{"formula": "Zr₃ZnIn₂", "sg": "P4/mmm", "xc": "MACE-MPA-0 (machine-learned potential)", "remark": "without LO-TO splitting", "highest zone-center phonon [cm⁻¹]": 178}
{"formula": "NaBH₃ (010) surface", "sg": "P-1", "case": "12.7 Å film", "xc": "DFT-r2SCAN", "surface energy [J/m²]": 0.3}
{"formula": "ZnAlPS", "case": "(11-20)-oriented film, about 13 Å thick (on the ordered crystal's own axes), with N for the outermost P", "xc": "DFT-PBEsol", "electron affinity [eV]": 3.7}
{"formula": "CaYPt2", "sg": "P4/mmm", "xc": "DFT-HSE06", "density of states within about 0.4 eV of the Fermi level [states/eV per atom]": 0.370}